Calculated properties

Nb2TiVO8 [Cmmm], (010) surface, 10.0 Å film by r2SCAN → mean nearest-neighbour (NN) spacing 1.930 angstrom, separation of the film's two opposite outermost atomic planes 9.264 angstrom, min. internuclear distance 1.775 angstrom
BaSiF₆ [Fm3̄m, cubic], (110)-oriented surface, film thickness 12.1 Å by optB88-vdW → electron affinity 2.83 eV
InAuTi₄C₂ [P6̄m2, hexagonal], Pb-on-In substitution, 1 out of 4 by HSE06 → near-Fermi-level density of states (DOS, window half-width ≈ 0.4 eV) 0.432 states/eV per atom
ZnLaC [C2/m, monoclinic], Ga-on-Zn substitution, 1 out of 8 by r2SCAN → near-Fermi-level density of states (DOS, window half-width ≈ 0.4 eV) 0.617 states/eV per atom
TaVO₄ [I4₁md, tetragonal] by r2SCAN → largest local magnetic moment (spin contribution) 1.621 μ_B
ZnHgTe₂ [Pmn2₁, orthorhombic] by HSE06 → volume per atom 32.0 Å³ per atom
Cd₃Mg₂SSe₄ [R3m, rhombohedral], (112̄0)-oriented surface, film thickness 6.3 Å by HISS → electron affinity 3.46 eV
YZrGe [I4/mmm], (001) surface, 7.9 Å film by r2SCAN+SOC → near-Fermi-level density of states (DOS, window half-width ≈ 0.2 eV) 0.967 states/eV per atom
Al₄InSb₅ [I4̄, tetragonal], (100)-oriented surface, film thickness 4.9 Å by r2SCAN → IP 4.71 eV
Na₃Rb₂Br₅ [C2/m, monoclinic], (010)-oriented surface, film thickness 8.9 Å by HSE12s → calculated Eg (direct) 4.657 eV
Pd₃Co₃Fe [Imm2, orthorhombic], (100)-oriented surface, film thickness 5.3 Å by r2SCAN → net spin moment 1.42 Bohr magnetons per atom
Sn₄CuAg₃La₂ [P4̄m2, tetragonal] by HISS → near-Fermi-level density of states (DOS, window half-width ≈ 0.4 eV) 0.292 states/eV per atom